A Cl atom (bonded to Si; Cl-Si 2.20 Å) of intact adsorbed Si2Cl6 on p(2×2) asymmetric-dimer phase of clean Si0.5Ge0.5(100) (adsorbed at an areal density of 0.82/nm²) was studied in HSE06 ΔSCF on r²SCAN+rVV10 geometries (remark: its lab check passed, but had no case like this; one random arrangement of the alloy; at best metastable, as a reacted form is lower), where its Cl 2p3/2 binding energy (referenced to the vacuum level of the adsorbate-free surface, calibrated to one measured line) equals 203.11 eV. A surface O atom (bonded to Sn, and to Ti of the adsorbate; level with the adsorbate-free surface's top heavy atom) beside the adsorbed product of the step O-H* + TiCl4 → O-TiCl3* + HCl on hydroxylated rutile SnO2(110), with 4.7 terminal OH and 4.7 bridging OH per nm² (coverage 0.78 per nm²) was studied in r²SCAN on r²SCAN+rVV10 geometries (remark: the product may have lower forms), where its Bader charge on O in the ground state equals -1.11 e and its Bader atomic charge q(O) in the core-hole final state, hole charge counted equals -0.70 e. Ar on Ag's site at the 1/2⟨110⟩ edge dislocation in silver (space group Fm-3m) (b = 1/2⟨110⟩, line direction ⟨112⟩, slip plane (111), defect spacing of 9.9 Å along the line) was studied in r²SCAN on PBEsol geometries (remark: this method missed its lab check), where its defect–dislocation binding energy, positive for attraction equals 0.51 eV. A surface Mo atom (bonded to H and 10 Mo, and to B of the adsorbate; level with the adsorbate-free surface's top heavy atom; one of 3 alike) beside intact adsorbed BH3 on pristine molybdenum (110) substrate (adsorbed at an areal density of 0.89/nm²) was studied in RPBE ΔSCF on r²SCAN+rVV10 geometries (remark: its lab check passed, but had no case like this), where its Mo 3d5/2 core-level binding energy relative to E_F (calibrated against one experimental peak) equals 227.74 eV and its Mo 3d5/2 relative binding energy (substrate line set to zero) equals -0.16 eV.